- CaCo5Zn7 [#5], neutral vacancy on the Zn sublattice (V_{Zn}) (next to 1 Ca, 6 Co and 7 Zn), 26-atom supercell: HSE near-Fermi-level density of states (DOS, window half-width ≈ 0.4 eV) 0.245 states/eV per atom, spin polarization around the Fermi energy 16.90 %, total spin moment ms of the cell 16.12 μ_B, maximum local spin moment 1.988 μ_B
- CdZn4S3Te2 [#44], (010) face, 8.1 Å thick layer: LDA (remark: doubtful: it includes the strain energy of another functional's geometry) specific surface energy 0.50 J/m^2